Simulation summary

Q: What does ωB97M-V/SMD//B3LYP-D4 with 12 explicit outer waters and a learned potential's vibrations give for the aqueous conversion of [Hg(C2O4)(OH)(H2O)]⁻ (seesaw, singlet, ligand bound by 2 carboxyl O) to [Hg(C2O4)(OH)(H2O)2]⁻ (trigonal bipyramidal, singlet, ligand bound by 2 carboxyl O) (balanced by liquid water; ligand, in any protonation state: oxalate) (remark: not checked against measurements; unsure by about 10 kJ/mol)?
A: The standard ΔG at 25 °C is 14.0 kJ mol⁻¹.

Task: estimate the LC-ωPBE-D3(BJ)/SMD//B3LYP-D4 with no outer waters result for the aqueous conversion of [Co(C2H3O2)2(H2O)4]⁺ (octahedral, singlet, ligand bound by 2 carboxyl O) to [Co(C2H3O2)2(H2O)3]⁺ (octahedral, singlet, ligand bound by 3 carboxyl O) (balanced by liquid water; ligand, in any protonation state: acetate) (remark: not checked against measurements).
Answer: standard ΔG at 25 °C 2.0 kJ mol⁻¹

Q: What does r²SCAN-D4/SMD//B3LYP-D4 with no outer waters give for the aqueous conversion of [TiO(C6H5NO2)(H2O)4]²⁺ (distorted octahedral, singlet, ligand bound by 1 carboxyl O, protonated at ring N) to [Ti(C6H5NO2)(OH)2(H2O)3]²⁺ (octahedral, singlet, ligand bound by 1 carboxyl O, protonated at ring N) (balanced by liquid water; ligand, in any protonation state: picolinate) (remark: not checked against measurements)?
A: The standard ΔG at 25 °C is -8.7 kJ mol⁻¹.

Task: estimate the ωB97M-V/SMD//B3LYP-D4 with 12 explicit outer waters and a learned potential's vibrations result for the aqueous conversion of [Hf(H3SiO4)(OH)2(H2O)3]⁺ (octahedral, singlet, ligand bound by 1 O, protonated at O ×3) to [Hf(H3SiO4)(OH)2(H2O)4]⁺ (capped trigonal prismatic, singlet, ligand bound by 1 O, protonated at O ×3) (balanced by liquid water; ligand, in any protonation state: silicate) (remark: not checked against measurements; unsure by about 10 kJ/mol).
Answer: standard ΔG at 25 °C 13.0 kJ mol⁻¹

Q: What does PBE0-D3(BJ)/SMD//B3LYP-D4 with no outer waters give for the aqueous conversion of [Sc(C6H4O2)2(H2O)2]⁻ (distorted octahedral, singlet, ligand bound by 4 phenolic O) to [Sc(C6H4O2)2(H2O)3]⁻ (octahedral, singlet, ligand bound by 3 phenolic O) (balanced by liquid water; ligand, in any protonation state: catecholate) (remark: not checked against measurements)?
A: The standard ΔG at 25 °C is 27.6 kJ mol⁻¹.

Task: estimate the ωB97M-V/SMD//B3LYP-D4 with no outer waters result for the aqueous conversion of [Y(C2H3O2)2(H2O)5]⁺ (tricapped trigonal prismatic, singlet, ligand bound by 4 carboxyl O) to [Y(C2H3O2)2(H2O)7]⁺ (tricapped trigonal prismatic, singlet, ligand bound by 2 carboxyl O) (balanced by liquid water; ligand, in any protonation state: acetate) (remark: not checked against measurements).
Answer: standard ΔG at 25 °C 29.6 kJ mol⁻¹

Task: estimate the ωB97M-V/SMD//B3LYP-D4 with 12 explicit outer waters and a learned potential's vibrations result for the aqueous conversion of [MoO(C2H6O7P2)(OH)(H2O)2] (octahedral, doublet, ligand bound by 2 phosphoryl O, protonated at alcohol O and phosphoryl O ×2) to [MoO(C2H6O7P2)(OH)(H2O)] (square pyramidal, doublet, ligand bound by 2 phosphoryl O, protonated at alcohol O and phosphoryl O ×2) (balanced by liquid water; ligand, in any protonation state: 1-hydroxyethane-1,1-diphosphonate) (remark: not checked against measurements; unsure by about 10 kJ/mol).
Answer: standard ΔG at 25 °C 10.0 kJ mol⁻¹

Task: estimate the PBE0-D3(BJ)/SMD//B3LYP-D4 with no outer waters result for the aqueous conversion of [Pb(C6H5O2)(H2O)2]⁺ (distorted seesaw, singlet, ligand bound by 1 phenolic O and 1 phenolic OH, protonated at coordinated phenolic O) to [Pb(C6H5O2)(H2O)4]⁺ (square pyramidal, singlet, ligand bound by 1 phenolic O, protonated at phenolic O) (balanced by liquid water; ligand, in any protonation state: catecholate) (remark: not checked against measurements).
Answer: standard ΔG at 25 °C 18.4 kJ mol⁻¹